- BaMn2Bi2 (P21/m, no. 11): PBEsol+DMFT (remark: not the ground state) max. long-lived d moment (PM state) 3.940 μ_B, maximum short-time (τ = 0) d-shell moment 4.016 μ_B
- SnSbTe3 (P21/m, no. 11), Si incorporated on the Sb sublattice, substituted fraction x = 1/8: rVV10 D(E) averaged from about 0.4 eV below to about 0.4 eV above E_F 0.502 states/eV per atom
- lead telluride (PbTe) (P63/mmc, no. 194), (11-20) surface, 9.0 Å slab: PBEsol calculated bandgap 0.58 eV; vs observed: bulk PbTe (phase not stated): band gap = 0.31 eV (298 K, direct, at L point)
- arsenic trioxide (As2O3), Ge incorporated on the As sublattice (site 2 of 2) in a sheet, substituted fraction x = 1/8: WC (remark: doubtful: it includes the strain energy of another functional's geometry) substitutional energy 0.36 eV